Computed values

We ran HSE06 on Bi2PbS4 (R-3m) and found that its calculated widest gap near the Fermi level is 1.347 eV and its calculated gap between filled and empty levels is 1.347 eV.
We ran r2SCAN+rVV10 on the point defect Fe_Mn in F7K2Mn2Rb (I4/mmm) (1/4 substitution) (remark: not the ground state) and found that its calculated widest gap near the Fermi level is 1.319 eV and its calculated gap between filled and empty levels is 1.319 eV.
We ran DD-RSH-CAM on Cd5HgS6 (P2) and found that its calculated widest gap near the Fermi level is 2.072 eV and its calculated gap between filled and empty levels is 2.072 eV.
We ran HISS on C3Si2Zr (Pmm2) and found that its calculated widest gap near the Fermi level is 1.258 eV and its calculated gap between filled and empty levels is 1.258 eV.